HSE06 run on wurtzite GaN, Al_{Ga}–Li_{Ga}, charge -1, spin 1/2, about C1 symmetry, nucleus: Ga with 4 N at 1.93 to 1.97 Å, 1.94 Å from the atom with the most spin (remark: the isotropic part lacks core polarization) finished: smallest-magnitude principal value of the ⁶⁹Ga hyperfine tensor = -93.1 MHz, intermediate-magnitude principal value of the ⁶⁹Ga hyperfine tensor = -93.6 MHz, ⁶⁹Ga principal hyperfine coupling constant (largest in magnitude) = -94.5 MHz